We ran r2SCAN+SOC on the point defect Zr_La in LaO6OsRb2 in Fm-3m, No. 225 (1 in 4) and found that its substitution energy E_sub is 0.08 eV. We ran PET-MAD-S 1.6 (machine-learned potential) on the point defect Si_Al (site 2 of 5) in Al5Ga3P5Sb3 in Pmm2, No. 25 (1 in 10) and found that its substitution energy E_sub is 1.34 eV. When the point defect In_Mg in MgO4V2 in I4_1/amd, No. 141 (1 in 4) is calculated with r2SCAN+D3(BJ) (remark: not the ground state), the substitution energy E_sub is 3.52 eV. We ran DFT-PBEsol on the point defect Ni_Al (next to 9 Al and 5 Ru) in Al3Ru2 in I4/mmm, No. 139 (1 in 27) and found that its substitution energy E_sub is 1.56 eV. We ran SG4 on In substituting for Ag (4-fold site) in Ba2Ag3GaSn4 in P-4m2 (1 in 12) (remark: doubtful: it includes the strain energy of another functional's geometry) and found that its substitution energy E_sub is -0.18 eV. We ran DFT (r2SCAN) on the point defect Ge_Al in AlMo in Fd-3m, No. 227 (1 in 16) and found that its substitution energy E_sub is 1.23 eV. When the point defect Fe_Cu in chalcopyrite copper aluminum telluride (1 in 8) is calculated with r2SCAN+rVV10 (remark: doubtful: it includes the strain energy of another functional's geometry), the substitution energy E_sub is 0.95 eV. When the point defect Mn_Mo in CMoNNb in P-6m2, No. 187 (1 in 8) is calculated with PET-OMat-S (machine-learned potential), the substitution energy E_sub is 0.70 eV. We ran PET-OMat-S (machine-learned potential) on Pd substituting for Ru in SrRu2P2 in I4/mmm (1 in 10) and found that its substitution energy E_sub is 0.25 eV. When Ge substituting for Ga in LaZn5Ga2 in Immm (1 in 8) is calculated with DFT-PBEsol, the substitution energy E_sub is 0.13 eV. We ran PBEsol+D3 on B substituting for Zn in ZnSiO3 ilmenite (1 in 8) (remark: doubtful: it includes the strain energy of another functional's geometry) and found that its substitution energy E_sub is 2.66 eV. When the point defect S_Br in Br2CuLi4N in Immm, No. 71 (1 in 10) is calculated with hybrid DFT (HSE06) (remark: doubtful: it includes the strain energy of another functional's geometry), the substitution energy E_sub is 1.16 eV. We ran DFT-PBEsol on the point defect Nb_Ti (site 2 of 2) in Al5MoTi2 in P4/mmm, No. 123 (1 in 8) and found that its substitution energy E_sub is 0.30 eV. When Bi substituting for S in BeCd3S4 in P-43m (1 in 16) is calculated with r2SCAN+D3(BJ)-ATM (remark: doubtful: it includes the strain energy of another functional's geometry), the substitution energy E_sub is 3.72 eV. When Se substituting for Te (site 2 of 2) in PdTe2 in Pnma (1 in 16) is calculated with DFT-PBEsol, the substitution energy E_sub is 0.18 eV. When the point defect Ni_Co in CoRu3Sc2 in R-3m, No. 166 (1 in 4) is calculated with DFT (r2SCAN), the substitution energy E_sub is -0.26 eV.